{"compound": "RbInPo(001)", "space_group": "Cmcm, no. 63", "system": "film thickness 5.5 Å", "method": "r2SCAN", "ionization potential [eV]": 3.5}
{"compound": "Sr2BiI", "system": "(11-20) surface slab, about 10 Å thick, orientation given in the ordered crystal's axes, with phosphorus in place of the outermost bismuth", "method": "PBEsol", "ionization potential [eV]": 3.4}
{"compound": "Ca3N2", "space_group": "P-3m1", "system": "(10-11) surface, 8.9 Å film", "method": "r2SCAN+D3(BJ)", "ionization potential [eV]": 2.5}
{"compound": "MoTe2", "space_group": "P6_3mc, no. 186", "system": "2D sheet, 2-layer", "method": "r2SCAN", "ionization potential [eV]": 5.1, "measured": "MoTe2 (P63/mmc): ionisation energy 4.9 eV ((0001) face, photoemission)"}
{"compound": "W2Se3Te", "system": "S substituting for Se (site 1 of 3) in a sheet, 8.33% S", "method": "LDA", "remark": "doubtful", "ionization potential [eV]": 5.3}
{"compound": "ordered In0.5Ga0.5S(010)", "space_group": "P2_1/m, no. 11", "system": "film thickness 11.0 Å", "method": "vdW-DF3-opt1", "ionization potential [eV]": 5.1}
{"compound": "GeTe2(110)", "space_group": "I-42d, no. 122", "system": "film thickness 10.3 Å", "method": "HSE06", "ionization potential [eV]": 5.5}
{"compound": "LiMgBN2(100)", "space_group": "I-4m2, no. 119", "system": "film thickness 15.1 Å", "method": "r2SCAN", "ionization potential [eV]": 5.0}